Within DFT-HSE06, Na_Hf in monoclinic HfO2 (P21/c, no. 14) (M_tot = 1 μ_B at q = 0, M_tot = 0 μ_B at q = -1, metastable state at q = 0) (remark: the host also self-traps holes; such energies were too low in their lab check) is found to have an E_abs for hole photoemission to the valence band from q = 0 (vertical) of 2.49 eV.